ordered Hf0.75Zr0.25O2 [P-42m] was studied in MACE-MPA-0 (machine-learned potential) (remark: doubtful: the cell and its end members may not have kept one structure), where its formation energy referenced to the P4/nbm phases of ZrO2 and HfO2 equals -10.14 meV atom⁻¹.
a (001)-oriented CaIn4Ir surface [Pmma] (22.3 Å thin film) was studied in r²SCAN, where its γ_surf equals 0.9 J/m2.
Within r²SCAN, AuInTe4 [P-1] is found to have a Debye temperature from elastic constants of 154.0 K.
Within HSE, a neutral helium interstitial defect (He(i)) in Ag3GeS4 [I-42m] (32-atom supercell, referenced to the pure elements) (remark: doubtful: it includes the strain energy of another functional's geometry) is found to have an energy of formation of 0.7 eV.
Rb2K2OBr2 [I4/mmm] was studied in HISS, where its calculated minimum direct energy gap equals 2.739 eV.
Within r²SCAN, a (100)-oriented CoFePt surface [I4mm] (6.7 Å thin film) is found to have a net spin moment of 1.8 μ_B/atom.
Within r2SCAN+SOC, a substitutional nitrogen impurity at the sulfur site (N(S)) in famatinite (Cu3S4Sb) (25% N doping) is found to have a DOS near EF (about ±0.4 eV) of 0.501 states/eV per atom.
Within r2SCAN+rVV10+SOC, Hf2Ta3 [C2/m] is found to have a DOS near EF (about ±0.2 eV) of 1.126 states/eV per atom.
Within vdW-DF3-opt1, a neutral platinum vacancy defect (Vac(Pt)) (6-fold site) in Au2Pt7Sr3 [C2/m] (36-atom supercell, referenced to the pure elements) (remark: doubtful: it includes the strain energy of another functional's geometry) is found to have an energy of formation of 2.0 eV.
Within r²SCAN, Si substituting for Al (site 2 of 3) in SrGa2Al6 [P4/mmm] (1 in 24) (remark: doubtful) is found to have a substitution energy of 0.7 eV.
a (110)-oriented AgAlLaY surface [P4mm] (5.0 Å thin film) was studied in r2SCAN+SOC, where its calculated electronic band gap equals 0.0 eV.
a (110)-oriented AgCsKSb surface [Ama2] (5.1 Å thin film) was studied in PET-OMat-S (machine-learned potential), where its γ_surf equals 0.3 J/m2.